Calculated properties

1. rock-salt AgCl (space group Fm-3m), +0.8% biaxial strain in the (111) plane: GFN1-xTB (tight binding) softest optical mode frequency at q = 0 (negative if unstable) 120.3 cm⁻¹
2. B3 MgO: SevenNet-0 (machine-learned potential) formation enthalpy -2.63 eV per atom; vs experiment: MgO (periclase, Fm-3m): formation enthalpy -601.7 kJ/mol, or -3.1181 eV/atom (298 K, coarse crystals)
3. NbWS2Se2, 2D slab, +1% uniaxial strain along the shortest lattice vector: PET-OMat-S (machine-learned potential) strain energy per atom 1.041 meV per atom, 2D uniaxial stress σ (positive in tension) 0.944 N/m
4. PtCu5Al2 (space group R-3m): DFT-PBE cell volume per atom 13.0 Å^3/atom
5. La4InSnSi4 (space group P4/m): SevenNet-0 (machine-learned potential) softest optical mode frequency at q = 0 (negative if unstable) 48.97 cm⁻¹
6. HfZrTi2S8 (space group C222): DFT-r2SCAN formation enthalpy -1.50 eV per atom
7. Ti3VO8 (space group Cm): DFT-PBEsol max. atomic spin moment m_s 0.614 Bohr magnetons
8. PdNiGe2 (space group P4mm): DFT-PBEsol formation enthalpy -0.32 eV per atom
9. W2TaReS8 (space group P-6m2): PBE+D3(BJ) magnetization M 0.04 Bohr magnetons per atom
10. tetragonal Mn2Sb (space group P4/nmm), under biaxial strain of -2.4% in the (001) plane: DFT (LDA) DOS near E_F (about ±0.4 eV) 0.920 states/eV per atom, max. atomic spin moment m_s 2.867 Bohr magnetons; vs experiment: unstrained Mn2Sb (P4/nmm): ordered moment 2.1 μB (for Mn, site I, neutron diffraction)
11. TaSbO5 (space group I4mm), at 20 GPa: DFT-PBE average electron effective mass 1.04 m_e
12. CoAl3 (space group Pm-3m), -2.4% [111] uniaxial strain: SevenNet-l3i5 (machine-learned potential) softest optical mode frequency at q = 0 (negative if unstable) 133.0 cm⁻¹
13. stannite-type Ag2ZnSnS4: GW (G0W0@PBE) calculated band gap 0.72 eV
14. Al2AsSb (space group P3m1): WC elastic tensor component C13 30.28 GPa, elastic tensor component C33 125.5 GPa, elastic tensor component C44 25.76 GPa
15. CaMnCO4 (space group Ccc2): PBE+U cell volume per atom 15.0 Å^3/atom
16. Ga2AlN3 (space group P3m1), P3m1 order with 33% unlike pairs: PET-OMat-S+D3(BJ) (machine-learned potential) formation enthalpy -0.92 eV per atom